Calculated properties

We ran r2SCAN+rVV10 on SiI<sub>4</sub> on unpassivated RuAl(110) (undissociated, 1.00 molecules/nm²) (remark: at best metastable, as a reacted form is lower in r2SCAN+rVV10) and found that its distortion energy of the surface on adsorption is 0.25 eV, its adsorbate deformation energy is 2.26 eV, its interaction energy of the deformed adsorbate and surface is -5.18 eV, its non-local van der Waals contribution to the adsorption energy is -0.82 eV, its change in zero-point energy upon adsorption is -0.01 eV and its largest harmonic wavenumber of the adsorbed species is 341 1/cm. When the gas-phase dissociative electron attachment e⁻ + TaClBr2 → TaBr2⁻ + Cl is calculated with r2SCAN-D4//ωB97X-D3(BJ) (remark: not checked against measurements; a ground state's spin is unsure), the thermodynamic threshold (T = 0 K) is 3.43 eV. We ran r2SCAN ΔSCF on the fluorine–hydrogen complex (F<sub>i</sub>–H<sub>i</sub>) in alpha-quartz SiO<sub>2</sub> (charge 0, atom: F with 1 Si at 1.62 Å, part of the defect) (remark: such values missed their lab check, which had only other elements) and found that its F 1s binding energy minus that of fluorine substituting for oxygen in charge state +1 is -4.74 eV, its initial-state component of the F 1s XPS chemical shift, referenced to fluorine substituting for oxygen in the +1 charge state is -4.84 eV and its final-state contribution to the F 1s core-level shift relative to F on the O site in charge state +1 is 0.10 eV. When the reaction SiH2I2* → SiHI2* + H* on Si-terminated NiSi2(111) is calculated with r2SCAN+rVV10//rev-vdW-DF2 (remark: the same calculation in rev-vdW-DF2 missed its lab check), the activation energy from the adsorbed reactant is 0.77 eV and the E<sub>TS</sub> relative to the gas-phase reactant is 0.23 eV. We ran ωB97M-V//r2SCAN+rVV10 on the reaction Ga* + 3 F* + 3 iPrOH(g) → Ga vacancy + Ga(OiPr)3(g) + 3 HF(g) at a top Ga atom (originally bonded to 3 F and 2 O) on (010) surface of fluorinated β-Ga<sub>2</sub>O<sub>3</sub>, 11.6 F atoms/nm² (lateral cell area of 1.37 nm²) (remark: r2SCAN+rVV10 missed its lab check on which materials etch; the surface is metastable, as it has a lower form) and found that its overall ΔE per removed atom is 5.55 eV. We ran PBEsol on r2SCAN+rVV10 geometries on a ferroelectric o-phase (Pca21) Hf<sub>0.5</sub>Zr<sub>0.5</sub>O<sub>2</sub> (001) layer between two grounded W (110) contacts (8 cation planes thick, ordered alloy, bcc W strained to fit the film, abrupt single-domain model, polarization counted from cubic fluorite, with Ti in place of all the outermost cations at its top interface, polarized away from the top interface) (remark: not checked against measurements) and found that its change in electron barrier height at the top interface relative to the stoichiometric interface is 0.17 eV. We ran HSE06-D3(BJ)//r2SCAN+rVV10 on dichlorobis(cyclopentadienyl)hafnium adsorbed on a full inhibitor layer of acetic acid (bound by AcOH + NH2* → C2H3O2* + NH3; 4.3 per nm²) on amorphous Si<sub>3</sub>N<sub>4</sub> with 4.3×10¹⁴ cm⁻² NH<sub>2</sub> and 4.3×10¹⁴ cm⁻² NH (lateral cell area: 1.16 nm²) (remark: not checked against measurements; one patch of a glass that a learned potential made; the slab has a lower form) and found that its E<sub>ads</sub> of the molecule (negative = bound) is -0.96 eV. We ran HSE06 on Al on N's site in wurtzite AlN (P63mc) (in its lowest form at each charge) (remark: not checked against measurements) and found that its lowest principal value of the force dipole tensor at defect charge q = -1, Fermi level at the top of the valence band (positive when it dilates the crystal) is 24.8 eV, its intermediate principal value of the elastic dipole tensor (positive = expansive) for charge state -1, Fermi level at the VBM is 27.9 eV and its largest principal value of the elastic dipole tensor in charge state -1 with the Fermi level at the VBM (positive for lattice expansion) is 35.7 eV. When titanium on the boron site in cubic BN is calculated with HSE06 (remark: this method missed its lab check), the max. stable charge state q is 1 e and the lowest stable charge state is -1 e. When the reaction Ti(N(CH3)2)2* + H* → Ti(N(CH3)2)* + HN(CH3)2* on Al-terminated Al3Ti(110) is calculated with rev-vdW-DF2 (remark: this method puts whole depositions too far uphill; the program warned about an electronic state), the energy change of the surface reaction, each species adsorbed on its own is 0.74 eV. When a shorted capacitor of wurtzite Al0.67Sc0.33N (0001) between Al(111) electrodes (12 cation planes thick, ordered alloy with zigzag chains of the rarer cation, fcc Al strained to fit the film, abrupt single-domain model) is calculated with r2SCAN+rVV10 (remark: not checked against measurements; an electrode reconstructed), the out-of-plane polarization ratio P<sub>mid</sub>-film/P<sub>bulk</sub> is 101 %. When MoCl5 adsorbed on a full inhibitor layer of isopropanol (bound by iPrOH → C3H7O* + ½ H2; 3.9 per nm²) on bare molybdenum(110) (lateral cell area 1.54 nm², under 10 Pa of gas) is calculated with transition-state theory on optB88-vdW//r2SCAN+rVV10 (remark: not checked against measurements; the inhibitors move aside, over an unknown barrier; with estimated vibrations), the lg θ<sub>eq</sub> for molecular adsorption at 400 °C, with no reactions considered is 0.0. We ran PBEsol + a Boltzmann size-effect model on LiAg2Ge (Fm-3m) (averaged over orientations, single crystal with fully diffuse surfaces) (remark: not checked against measurements; its bulk resistivity comes from a calculation that missed its lab check) and found that its electrical resistivity as a 5 nm thin film at 295 K is 22.2 micro-ohm cm, its electrical resistivity as a 10 nm thin film at 295 K is 16.9 micro-ohm cm, its electrical resistivity as a 20 nm thin film at 295 K is 14.0 micro-ohm cm and its electrical resistivity as a 50 nm thin film at 295 K is 12.4 micro-ohm cm. When sulfur interstitial at the 60-degree dislocation with a 1/2⟨110⟩ Burgers vector in cubic Ir (Fm-3m) (b = 1/2⟨110⟩, line direction ⟨110⟩, slip plane (111), defect spacing of 8.1 Å along the line) is calculated with PBEsol (remark: the same calculation in r2SCAN missed its lab check in other metals), the binding energy to the dislocation (positive = attractive) is 3.66 eV. We ran r2SCAN-D4/SMD//B3LYP-D4 on the aqueous cleavage of the Ge-H bond of GeH(SiH3)F-H (a cluster model of SiGe) by water (3 further explicit waters, in pure water, associative path) (remark: this method missed its lab check; no saddle was found, so a constrained structure stands in for it) and found that its ΔG<sub>TS1</sub> relative to the sum of the isolated reactants (Ge–O bond making, T = 25 °C) is 23.7 kJ/mol. When outward hopping of N atoms at the Al-terminated (001) facet of θ-CuAl<sub>2</sub> (1.4 N nm⁻², initial state: lowest-energy site 2.15–5 Å deep, final state: lowest-energy site ≤ 2.15 Å deep) is calculated with rev-vdW-DF2 (remark: not checked against measurements), the overall ΔE‡ (no ZPE correction) is 1.17 eV, the ΔE<sub>ZPE</sub> (transition state minus initial state) is -0.04 eV and the rate prefactor ν at 300 °C is 9.2e+12 s⁻¹. We ran ωB97M-V/SMD//B3LYP-D4 on the first transition state for cleavage of the Si–N bond in the SiCN cluster model Si(CH<sub>3</sub>)(OH)<sub>2</sub>-NHSiH<sub>3</sub> by HF<sub>2</sub>⁻ in aqueous solution (3 further explicit waters, etchant at 1 mol/L, associative path; at this point: Si-F forms) and found that its Wiberg bond order (WBO) of the silicon–nitrogen bond to the leaving group is 0.50, its IAO partial charge of the central Si is 1.77 e, its IAO charge q(N) of the leaving atom is -0.96 e and its forming-bond Si–F Wiberg index is 0.15. We ran HSE06 + Boltzmann transport with a constant mean free path on trigonal YAl<sub>2</sub>Si<sub>2</sub> (P-3m1) (structure optimized with r2SCAN) (remark: not checked against measurements) and found that its three-axis average of the transverse orbital MR at a field-mean free path product of 100 T nm is 0.78 %, its three-axis average of the transverse orbital MR at a field-mean free path product of 1000 T nm is 28 %, its longitudinal orbital magnetoresistance Δρ/ρ at Bℓ = 100 T nm, averaged over three axes is 0.63 % and its longitudinal orbital magnetoresistance Δρ/ρ at Bℓ = 1000 T nm, averaged over three axes is 28 %. We ran transition-state theory on r2SCAN+rVV10 on the reaction PH3(g) → PH2* + H* (dissociative adsorption) at the two atoms of one dimer (bare Si and bare Si) on clean silicon (001) 2×1 surface under an equibiaxial in-plane strain of −3.0% (2.22 nm² slab cell) (remark: this method missed its lab check on barriers) and found that its log10 of the gas-surface reaction rate in s⁻¹ per free site at a reactant gas pressure of 1 Torr and 800 °C is 4.6, its log10 of the gas-surface reaction rate in s⁻¹ per free site at a reactant gas pressure of 1 Torr and 1000 °C is 4.4, its base-10 logarithm of the rate constant (s⁻¹) at 400 °C, with the adsorbed state as the initial state is 7.3, its base-10 logarithm of the rate constant (s⁻¹) at 600 °C, with the adsorbed state as the initial state is 8.5, its base-10 logarithm of the rate constant (s⁻¹) at 800 °C, with the adsorbed state as the initial state is 9.3 and its base-10 logarithm of the rate constant (s⁻¹) at 1000 °C, with the adsorbed state as the initial state is 9.8. When an O atom (bonded to 3 In; to 4 In without the defect; 1.68 Å from the defect) at interstitial H (charge +1; as a hydroxyl; nearest metals In at 2.5 Å, In at 2.6 Å, In at 2.7 Å, In at 2.9 Å and In at 3.0 Å) in amorphous indium-zinc oxide (5:1 In:Zn) is calculated with HSE06 on r2SCAN geometries (remark: such values missed their lab check; a learned potential made the glass), the ¹⁷O NMR quadrupolar coupling parameter C_Q is 2.98 MHz. When H<sub>3</sub>PO<sub>4</sub>-facilitated water attack on cluster-modeled SiO<sub>2</sub> (Si(OH)<sub>3</sub>-OSi(OH)<sub>3</sub>) with Si-O bond rupture in an aqueous medium (plus 3 explicit H2O, etchant conc. 1 M, proceeding associatively) is calculated with ωB97M-V/SMD//B3LYP-D4 (remark: this method missed its lab check; a structure keeps a stray imaginary mode), the free energy of intermediate 2 (an adduct) with respect to the isolated reactants at 25 °C is 77.4 kJ/mol. When the reaction O-[C3H7Cl2Si]* + Hf(NMe2)4 → O-Hf(NMe2)3* + [C3H7Cl2Si]NMe2* (Hf(NMe2)4 = tetrakis(dimethylamido)hafnium) at a full inhibitor layer of trichloro(propyl)silane (bound by Si(nPr)Cl3 + H* → SiC3H7Cl2* + HCl; 2.5 per nm²), less one molecule per cell, on amorphous HfO2 with 6.7 OH per nm² (1.19 nm² cell, gas at 10 Pa) is calculated with transition-state theory on r2SCAN+rVV10 (remark: not checked against measurements; a by-product's leaving isn't counted; a higher saddle may lie on the way; an unconfirmed saddle; one patch of a glass that a learned potential made; the product can fall back, so it assumes a further step that takes 1 s; with estimated vibrations), the base-10 logarithm of the per-site net rate in s⁻¹ at 150 °C, assuming no competing reactions is -12.0, the base-10 logarithm of the per-site net rate in s⁻¹ at 250 °C, assuming no competing reactions is -13.7 and the base-10 logarithm of the per-site net rate in s⁻¹ at 350 °C, assuming no competing reactions is -14.8. When interstitial Cr inside the layer in free-standing monolayer 2H-MoTe2 is calculated with r2SCAN+rVV10 (remark: such values missed their lab check), the trap level E<sub>t</sub> − E<sub>v</sub> (0/-) is 1.04 eV, the trap depth E<sub>c</sub> − E<sub>t</sub> (0/-) is 0.13 eV, the CTL (0/-1) w.r.t. vacuum is -4.04 eV, the trap level E<sub>t</sub> − E<sub>v</sub> (-/2-) is 1.86 eV, the trap depth E<sub>c</sub> − E<sub>t</sub> (-/2-) is -0.68 eV and the CTL (-1/-2) w.r.t. vacuum is -3.22 eV. We ran harmonic transition-state theory on RPBE//rev-vdW-DF2 on the surface reaction COOH_ads → CO<sub>2</sub>_ads + H_ads on IrAl(110), Al/Ir termination and found that its log10 of the forward rate coefficient in s⁻¹ at 200 °C is 4.8, its log10 of the forward rate coefficient in s⁻¹ at 300 °C is 6.2, its log10 of the forward rate coefficient in s⁻¹ at 400 °C is 7.2 and its log10 of the reverse rate constant in s⁻¹ at 300 °C, per site at unit coverages is 7.0. When a Ga atom (bonded to 4 O; 2.86 Å from the defect) at interstitial H (charge -1; as a hydroxyl; nearest metals Ga at 2.5 Å, Zn at 2.5 Å, Ga at 2.9 Å, Zn at 2.9 Å and Zn at 3.2 Å) in a-InGaZnO<sub>4</sub> at a low density of 4.75 g/cm³ is calculated with r2SCAN (remark: such values missed their lab check; a learned potential made the glass; metals trap two of the electrons, and in HSE06 such forms are almost never as stable as charge +1; includes a lasting rearrangement of the glass), the ⁷¹Ga quadrupole coupling constant (C_Q) is 17.5 MHz and the EFG tensor asymmetry is 0.89. We ran r2SCAN on orthorhombic Lu<sub>3</sub>Ir (Pnma) (after r2SCAN structural relaxation, unit cell with c < a < b) and found that its ⟨v<sub>F</sub>⟩ is 2.87 ×10⁵ m/s. We ran HSE06 at r2SCAN's lattice on the fluorine–hydrogen complex (F<sub>i</sub>–H<sub>i</sub>) in baddeleyite (ZrO<sub>2</sub>) (charge 0, C1 symmetry, local vibrational mode: the 2nd highest of 2, a bend or wag of H across its bond to O) (remark: the structure may be metastable in r2SCAN) and found that its wave number within the harmonic approximation is 933 1/cm. When the reaction AlCl3 → AlCl2* + Cl* (dissociative adsorption) on adsorbate-free Rh(111) (0.99 nm² slab cell) is calculated with rev-vdW-DF2//r2SCAN+rVV10 (remark: r2SCAN+rVV10 missed its lab check on barriers; its electronic state is in doubt; r2SCAN+rVV10's magnetism here may be an artefact), the activation energy from the adsorbed state is 0.09 eV, the TS energy vs. separated reactants is -2.02 eV and the energy barrier of the reverse step is 0.20 eV. When ZnO (P63mc) at a doping level of 1.2×10²¹ cm⁻³ (2.78% substitution of Zn by Zr) (without spin-orbit coupling, periodic arrangement of neutral dopant atoms, undoped bulk r2SCAN cell dimensions) is calculated with TASK on r2SCAN geometries (remark: not checked against measurements), the E<sub>V</sub>(doped) − E<sub>V</sub>(undoped) with the host cores aligned is 0.008 eV, the retained spectral weight at the valence band maximum (VBM) is 82 %, the percentage contribution of zirconium to the valence band maximum (VBM) is 0.1 %, the host-core-aligned shift of the conduction band minimum (CBM) with doping is -0.111 eV, the spectral weight retained by the conduction band edge is 97 % and the Zr contribution to the conduction band minimum is 1.0 %. We ran r2SCAN+rVV10 on a cluster of 4 Sn atoms on a WSe<sub>2</sub> monolayer (most stable structure located, not reacted with the substrate) (remark: this method missed its lab check; the flat form isn't level) and found that its energy released per atom when isolated adatoms aggregate into the cluster (positive if exothermic) is 1.51 eV, its reaction energy for cluster(N) → cluster(N−1) + isolated adatom, all adsorbed is 2.49 eV, its energy released per atom on forming the adsorbed cluster from free gas-phase atoms (positive if exothermic) is 2.49 eV and its fragmentation energy into adsorbed clusters of 2 and 2 atoms is 2.76 eV. We ran HSE06-D3(BJ)//r2SCAN+rVV10 on the reaction Cu* + Cl* + C2H6(g) → Cu(C2H5)* + HCl(g) at a top Cu atom (originally bonded to 4 Cl) on CuCl2(001) (1.67 nm² cell) (remark: not checked against measurements; a lower magnetic state may exist; a state may be metastable; an electron also moves, which the equation doesn't show; its electronic state is in doubt) and found that its reaction energy ΔE for taking up the ligand is 1.95 eV. When a single In_Si defect 2.5 Å beneath the Si-terminated t-WSi<sub>2</sub>(112) surface is calculated with rev-vdW-DF2 (remark: metastable, as a structure with a displaced host atom lies over 1 eV lower), the In z-coordinate relative to the top atoms of the clean slab (positive towards vacuum) is -2.43 Å, the In displacement from the ideal lattice site is 0.11 Å, the In–Si NN distance is 2.64 Å, the In–W NN distance is 2.71 Å, the atoms-in-molecules (AIM) charge of indium is 0.23 e and the max. host atom displacement is 0.54 Å.